Computed values

Task: estimate the harmonic transition-state theory on rev-vdW-DF2 result for the reaction CCHCC(O)CH2CH2CC* → CCCH2CH2CO* + CCHC* on Ir(100) (remark: this method missed its lab check on barriers).
Answer: log10(k_f/s⁻¹) at 200 °C 2.8, log10(k_f/s⁻¹) at 300 °C 4.6, log10(k_f/s⁻¹) at 400 °C 6.0 and log10 of the backward rate constant in site⁻¹ s⁻¹ at 300 °C and unit coverages 6.0

Task: estimate the harmonic transition-state theory on r²SCAN+rVV10//rev-vdW-DF2 result for RuO4* → RuO3* + O* on Ru(10-15) precovered with 5.9 Si/nm² (1.35 nm² cell) (remark: the same calculation in rev-vdW-DF2 missed its lab check on clean surfaces' barriers; the barrier may be far too high, as the top wasn't joined to the reactant; no saddle, as the path falls straight to the products; may be too fast, as any rise to the separated fragments isn't counted).
Answer: log10(k_f/s⁻¹) at 200 °C 11.4, log10(k_f/s⁻¹) at 300 °C 11.7, log10(k_f/s⁻¹) at 400 °C 11.8 and base-10 logarithm of the reactive sticking coefficient at 300 °C 0.0

Task: estimate the harmonic transition-state theory on RPBE//rev-vdW-DF2 result for the elementary step C2H2* → CHC* + H* at the Co/Si-terminated (110) surface of CoSi2.
Answer: log10(k_f/s⁻¹) at 200 °C -5.0, log10(k_f/s⁻¹) at 300 °C -1.8, log10(k_f/s⁻¹) at 400 °C 0.5, log10 of the backward rate constant in site⁻¹ s⁻¹ at 300 °C and unit coverages 6.1 and base-10 logarithm of the reactive sticking coefficient at 300 °C -2.1

Task: estimate the harmonic transition-state theory on rev-vdW-DF2 result for the breakup of surface-bound Rh(CH2CHCH2)(CO)2 into adsorbed Rh(CO)2 and CH2CHCH2 fragments on the (111) face of rhodium already carrying 7.9 CO per square nanometer (1.01 nm² cell) (remark: this method missed its lab check on clean surfaces' barriers; the barrier may be too high, as the path starts above the reactants' lowest state; the layer rearranges into a higher form than its reference, and a lower one may exist; a lower path may have been missed; may be too fast, as any rise to the separated fragments isn't counted).
Answer: log10(k_f/s⁻¹) at 200 °C -7.5, log10(k_f/s⁻¹) at 300 °C -3.3, log10(k_f/s⁻¹) at 400 °C -0.4 and log10 of the probability of reaction per impinging gas molecule at 300 °C, provided the layer does not block it -4.9

Task: estimate the harmonic transition-state theory on optB88-vdW//rev-vdW-DF2 result for the surface reaction CH2C(CH2)N_ads → CH2CN_ads + CH2_ads on NiAl(100), Al termination (remark: the same calculation in rev-vdW-DF2 missed its lab check on barriers).
Answer: log10(k_f/s⁻¹) at 200 °C -10.9, log10(k_f/s⁻¹) at 300 °C -6.5, log10(k_f/s⁻¹) at 400 °C -3.4 and log10 of the backward rate constant in site⁻¹ s⁻¹ at 300 °C and unit coverages -3.3

Q: What does harmonic transition-state theory on RPBE//rev-vdW-DF2 give for the reaction Ru(OH)* → Ru* + OH* on Al/Ru-terminated RuAl(110)?
A: The log10(k_f/s⁻¹) at 200 °C is 3.7, the log10(k_f/s⁻¹) at 300 °C is 5.1, the log10(k_f/s⁻¹) at 400 °C is 6.1 and the log10 of the backward rate constant in site⁻¹ s⁻¹ at 300 °C and unit coverages is 9.4.

Task: estimate the harmonic transition-state theory on RPBE//rev-vdW-DF2 result for the dissociation of adsorbed Mo(CH2CHCH2)4 into adsorbed Mo(CH2CHCH2)3(CH2CHCH) and H on NH-precovered Mo(110) (9.1 NH per nm²) (1.75 nm² cell) (remark: the layer rearranges into a higher form than its reference, and a lower one may exist; the layer has a lower arrangement that the search missed; a lower path may have been missed; may be too fast, as any rise to the separated fragments isn't counted; the reactant is unbound in this method, so this means little).
Answer: log10(k_f/s⁻¹) at 200 °C 4.3, log10(k_f/s⁻¹) at 300 °C 5.9 and log10(k_f/s⁻¹) at 400 °C 7.1

Task: estimate the harmonic transition-state theory on optB88-vdW//rev-vdW-DF2 result for cyclo[CH(SiCl3)CHCHCHCH]* → cyclo[CH(SiCl2)CHCHCHCH]* + Cl* on the Mo/Si-terminated tetragonal MoSi2(110) surface (remark: the same calculation in rev-vdW-DF2 missed its lab check on barriers; the barrier may be far too high, as the path may not begin at the reactant's lowest pose; DFT didn't follow the whole path; the saddle is mainly another motion than the bond's breaking).
Answer: log10(k_f/s⁻¹) at 200 °C 6.9, log10(k_f/s⁻¹) at 300 °C 7.8, log10(k_f/s⁻¹) at 400 °C 8.4, log10 of the backward rate constant in site⁻¹ s⁻¹ at 300 °C and unit coverages -5.3 and base-10 logarithm of the reactive sticking coefficient at 300 °C 0.0

Q: What does harmonic transition-state theory on optB88-vdW//rev-vdW-DF2 give for the reaction HCN* → CH* + N* on Si-terminated NbSi2(10-12) precovered with 2.0 N per nm² (1.53 nm² cell) (remark: the same calculation in rev-vdW-DF2 missed its lab check on clean surfaces' barriers; the surface itself rearranges; the search may have missed a lower arrangement of the layer)?
A: The log10(k_f/s⁻¹) at 200 °C is 3.0, the log10(k_f/s⁻¹) at 300 °C is 4.7, the log10(k_f/s⁻¹) at 400 °C is 6.0 and the log10 of the backward rate constant in site⁻¹ s⁻¹ at 300 °C and unit coverages is -2.3.

Q: What does harmonic transition-state theory on rev-vdW-DF2 give for the NH2* + O* -> NH* + OH* step on the Al-terminated Ni2Al3(10-11) slab (remark: this method missed its lab check on barriers)?
A: The log10 of the forward reaction rate per site in s⁻¹ at unit coverages and 200 °C is 1.6, the log10 of the forward reaction rate per site in s⁻¹ at unit coverages and 300 °C is 3.5, the log10 of the forward reaction rate per site in s⁻¹ at unit coverages and 400 °C is 4.9 and the log10 of the backward rate constant in site⁻¹ s⁻¹ at 300 °C and unit coverages is 9.3.

Task: estimate the harmonic transition-state theory on RPBE//rev-vdW-DF2 result for the reaction CH3C(CH)CH2* → CH3C(CH)CH* + H* on Al/Cu-terminated θ-CuAl2(101) (remark: the surface itself rearranges).
Answer: log10(k_f/s⁻¹) at 200 °C 0.9, log10(k_f/s⁻¹) at 300 °C 3.1, log10(k_f/s⁻¹) at 400 °C 4.6 and log10 of the backward rate constant in site⁻¹ s⁻¹ at 300 °C and unit coverages 4.5

Q: What does harmonic transition-state theory on RPBE//rev-vdW-DF2 give for the reaction SiBrN(CH3)2* → SiN(CH3)2* + Br* on Si-terminated HfSi(210) (axes b < c < a)?
A: The log10(k_f/s⁻¹) at 200 °C is 12.1, the log10(k_f/s⁻¹) at 300 °C is 12.2, the log10(k_f/s⁻¹) at 400 °C is 12.3 and the log10 of the backward rate constant in site⁻¹ s⁻¹ at 300 °C and unit coverages is 8.8.